Computed values

At the DD-RSH-CAM level, interstitial silicon in Al2SbAs [P-4m2] (alloy with ordered site occupancies) (remark: a lower state may be missing; spin-orbit coupling matters here, and is left out; this method missed its lab check) shows a transition level ε(0/2+) measured from the VBM of 0.97 eV and a transition level ε(0/2+) measured down from the CBM of 0.45 eV.
According to HSE06, an erbium substitutional on tellurium in alpha-TeO2 [P4_12_12] (remark: the host's gap may be too narrow; not checked against measurements; 4f levels left out) has a transition level ε(+/2+) measured from the VBM of 0.94 eV, a transition level ε(+/2+) measured down from the CBM of 3.26 eV, a transition level ε(−/+) measured from the VBM of 0.94 eV and a transition level ε(−/+) measured down from the CBM of 3.25 eV.